First-principles data

| formula | symmetry | system | theory | remark | result |
|---|---|---|---|---|---|
| Ba3In2O5Cl2 | I4/mmm | (001) surface | band alignment in G0W0 (on r2SCAN's bands) | - | G0W0 ionization potential 6.71 eV; G0W0 electron affinity 3.20 eV; one-shot GW hole barrier ΔE_v from CdTe for the most stable surface 0.42 eV; limiting band-offset barrier for carriers from CdTe (G₀W₀) 0.42 eV; ΔE_c relative to CdTe (G0W0, most stable surface) 1.29 eV |
| Cd8SeTe7 | F-43m | Be in an interstitial position (Be_i) | the study of a defect (r2SCAN+rVV10, against HSE06's band edges) | - | defect formation energy at mid-gap under the most favorable growth conditions 1.76 eV; interstitial formation energy at mid-gap (elemental reference) 1.33 eV |
| Ca3SnV4(PO4)8 | Cm | - | r2SCAN+U | - | largest atomic magnetic moment 0.80 Bohr magnetons; μ_0M 0.00 T; energy by which FM order is favored over the best competing order -2 meV per magnetic atom |
| Mg11Cd4BeTe16 | I-42m | (110) surface | r2SCAN meta-GGA | - | surface energy γ 0.3 J/m² |
| MoO6Sr4 | R-3c | compare: mixture | RPBE | - | RPBE equilibrium volume 15.98 A^3/atom; formation energy computed using the RPBE functional -2.332 eV/atom; largest atomic magnetic moment calculated with the RPBE functional 0.98 Bohr magnetons |
| FeNi2Se4 | C2/m | - | r2SCAN meta-GGA | - | heat of formation -0.3 eV/atom |
| CdBeO2 | I-42d | - | r2SCAN+rVV10 | - | crystallographic density D_x 6.21 g/cm3; E_hull (compound itself excluded from the hull) 112 meV per atom; atomization energy per atom 4.78 eV/atom |
| (100)-oriented NaCl-type scandium antimonide surface | - | - | r2SCAN+rVV10 | - | surface energy γ 0.8 J/m² |
| CGeMn2Y | Cmcm | - | r2SCAN meta-GGA | - | heat of formation -0.5 eV/atom |
| Al8C7Zr | R-3m | - | r2SCAN meta-GGA | - | magnetic moment 0.0 μ_B/atom |
| V3Mn2Ru | P4/mmm | no spin | r2SCAN meta-GGA | - | compression modulus 266 GPa |
| Co3SiTm2 | P63/mmc | - | r2SCAN meta-GGA | 4f moments left out | magnetic moment 0.0 μ_B/atom |
| (101)-oriented LuPtSi surface | Pnma | - | RPBE | - | RPBE ΔE_ads(*H) -0.38 eV; RPBE ΔE_ads(*S) -1.97 eV; RPBE adsorption energy difference E_ads(H) − E_ads(S) 1.59 eV |
| CsSbSe2 | P21/c | - | r2SCAN meta-GGA | - | heat of formation -0.8 eV/atom |
| Al4CoCu3 | P4/mmm | - | r2SCAN meta-GGA | - | largest atomic magnetic moment 0.88 Bohr magnetons; μ_0M 0.00 T; abs(P(E_F)) 0.00 %; energy by which FM order is favored over the best competing order -6 meV per magnetic atom |
| CdCuLaP2 | P3m1 | - | r2SCAN meta-GGA | - | modulus of rigidity 31 GPa; elastic modulus (E) 82 GPa |
| (331)-oriented IrMoTi2 surface | Fm-3m | - | DFT-LDA | - | surface energy γ 3.1 J/m² |
| O5PaV | C2/c | - | HSE06 hybrid DFT | - | theoretical minimum direct energy gap 4.47 eV |
| O5Y2Zr | C2/c | - | r2SCAN meta-GGA | - | heat of formation -3.8 eV/atom |
| Ba3MgNbO9Ta | P3m1 | - | r2SCAN meta-GGA | - | V/N 14 A^3/atom |
| Al3GaO6 | R-3 | - | r2SCAN meta-GGA | - | crystallographic density D_x 4.66 g/cm3; E_hull (compound itself excluded from the hull) 13 meV per atom; atomization energy per atom 6.06 eV/atom |
| NaTlTe | P4/nmm | - | HSE06 hybrid DFT | - | theoretical minimum direct energy gap 1.77 eV; theoretical fundamental gap including spin–orbit effects 1.45 eV |
| TmNiSi2 | Cmcm | (131) surface | RPBE | - | RPBE ΔE_ads(*H) -0.10 eV; RPBE ΔE_ads(*S) -1.86 eV; RPBE adsorption energy difference E_ads(H) − E_ads(S) 1.76 eV |
| CoSiZr | Pnma | - | r2SCAN+rVV10 | the magnetic order is undecided | largest atomic magnetic moment 0.81 Bohr magnetons; μ_0M 0.21 T; abs(P(E_F)) 14 %; energy by which FM order is favored over the best competing order 2 meV per magnetic atom |